Calculations on the point defect Zn_Cd (next to 4 S) in Cd₃S₂Se (Pmn2₁) (1-in-12 replacement) with DFT (r2SCAN) yield a lattice constant a of 4.184 Å, a lattice constant b of 12.61 Å, a lattice constant c of 5.893 Å, a mean distance from the doped site to its 4 nearest neighbours of 2.376 Å and a change in volume per atom of -2.136 %.
With DFT (r2SCAN), we obtain for AlTaO₄ (P2/c) a computed band gap of 4.16 eV.
Calculations on Sc₅AlN₆ (010) (Cmmm) (t_film = 6.6 Å) with DFT (PBEsol) yield an ionization energy of 3.28 eV.
With PET-OMat-S (machine-learned potential), we obtain for MnCo₃Ni₆ (P2₁/m) a bulk modulus of 182 GPa.